Simulation summary

Crystal  Symmetry  Case  Method  Remark  Highest Γ-point phonon frequency [cm^-1]
trigonal Zr3SSeTe4  P3m1  -2% biaxial strain in the (0001) plane  r2SCAN+rVV10  without LO-TO splitting  294
rhombohedral Be3Zn2SeTe4  R3m  -  r2SCAN meta-GGA  without LO-TO splitting  518
Zr3NiO  Cmcm  -  PET-OMAD-S (machine-learned potential)  without LO-TO splitting  444
Ag4TiTe4  I-42m  -  BLYP  without LO-TO splitting  224
orthorhombic Hf4PdAg  Cmmm  -  GGA-PBEsol  without LO-TO splitting  168
trigonal Al3BN2Sb2  P3m1  -  GGA-PBEsol  without LO-TO splitting  977
L12 Pt3In  -  +2.25% uniaxial strain along [111], other dimensions held  optB88-vdW  without LO-TO splitting  167
monoclinic Cd3ZnSe3Te  Cm  -  GGA-PBEsol  without LO-TO splitting  197
wurtsalt ZnZrN2  P3m1  at 10 GPa  GGA-PBEsol  without LO-TO splitting  726
FeCuB2  Imm2  -  GGA-PBEsol  without LO-TO splitting  870
cubic YAuZnIn  F-43m  -  PET-OMAD-S (machine-learned potential)  without LO-TO splitting  162
GeZr3C3Sn  Pmm2  -  r2SCAN+rVV10  without LO-TO splitting  664
cubic PtAl  Pm-3m  on the lattice of PtCu  AM05  without LO-TO splitting  289
tetragonal CsK4CuO2S  P4/mmm  -  r2SCAN meta-GGA  without LO-TO splitting  639
rhombohedral La2InGaO6  R-3  -  PBE0  without LO-TO splitting  688
trigonal BaMgAu2Zn2  P-3m1  -  GGA-PBEsol  without LO-TO splitting  218